Formula	Case	Theory	Remark	Shortest non-bonded adsorbate I to surface Si distance [Å]	Largest Δd(I-H) on adsorption [Å]
HI adsorbed on the clean, buckled-dimer Si(100)-p(2×2) surface	molecular adsorption, coverage 0.85 nm⁻²	r2SCAN+rVV10	at best metastable, as a reacted form is lower in r2SCAN+rVV10	3.43	0.022